First-principles data

Task: estimate the a collision-limit estimate on CCSD(T)//PBE0-D3(BJ) with Lindemann falloff result for the gas-phase reaction CF3CHCHC(CF3)O → CF2CHCHC(CF3)O + F (remark: not checked against measurements).
Answer: upper bound on the rate constant as log10(k/s⁻¹), 300 °C, 100 Pa N₂ -22.9